Computed values

[DFT (LDA)] CdGePSb (space group Pc), P1 ordered phase, 50% dissimilar pairs (remark: doubtful: it includes the strain energy of another functional's geometry): energy relative to the I212121 order = 13.88 meV/atom
[DFT-r2SCAN] CuAlSTe (space group Ama2): energy relative to the I212121 order = 43.22 meV/atom
[DFT (LDA)] AgPAsN (space group P1) (remark: doubtful: it includes the strain energy of another functional's geometry): energy relative to the I212121 order = 56.58 meV/atom
[PET-OMat-S (machine-learned potential)] KAlSeTe (space group Cc): energy relative to the I212121 order = -12.21 meV/atom